Q: What does GGA-PBE give for monoclinic chromium manganese silicide (CrMnSi2) (space group P2_1) (+3% uniaxial strain parallel to [010])?
A: The near-Fermi-level density of states (DOS, window half-width ≈ 0.2 eV) is 0.806 states/eV per atom, the DOS spin polarization near EF is 5.82 %, the largest local magnetic moment (spin contribution) is 1.258 Bohr magnetons, the E_strain is 9.470 meV atom⁻¹ and the σ (uniaxial, tension positive) is 8.046 GPa.

Q: What does PBE+U give for trigonal sodium strontium nickel fluoride (NaSrNiF6) (space group P-31c)?
A: The magnetic moment is 0.3 μB per atom.

Task: estimate the PBE+D3(BJ) result for trigonal InGa3TeSe3 (space group P3m1) (+3% uniaxial strain parallel to [11-20]).
Answer: length of lattice vector a 3.907 Å, unit-cell parameter c 16.29 Å, density 5.215 g/cm³, ⟨dNN⟩ 2.543 Å, min. In–1NN distance 2.616 Å and largest In–ligand distance in the first coordination shell 2.790 Å

Q: What does GGA-PBEsol give for Ni3Cu4 (space group C2/m) (+1.5% uniaxial strain along [010], other dimensions held)?
A: The calculated energy band gap is 0.0 eV.